{"formula": "tetragonal Ca2O6WZn", "sg": "I4/m", "xc": "MACE-MPA-0 (machine-learned potential)", "lowest zone-center optical phonon frequency (negative if imaginary) [cm-1]": -148.4}
{"formula": "monoclinic S2Sb", "sg": "C2/m", "xc": "PET-MAD-S 1.6+D3(BJ) (machine-learned potential)", "formation energy from the elements [eV atom⁻¹]": -0.34}
{"formula": "rhombohedral InNi3S2Sn", "sg": "R-3m", "case": "(0001) in-plane biaxial strain of +1.5%", "xc": "r²SCAN", "a-axis lattice constant [Å]": 5.478, "cell parameter along the c axis [Å]": 13.21, "ρ [g/cm^3]": 6.875, "mean distance to the closest neighbouring atom [Å]": 2.325, "shortest In–neighbor distance in the first coordination shell [Å]": 2.710, "maximum distance from In to its first-shell neighbors [Å]": 2.710}
{"formula": "tetragonal CuFeRh", "sg": "P4/nmm", "xc": "MACE-MPA-0 (machine-learned potential)", "K_0 [GPa]": 149}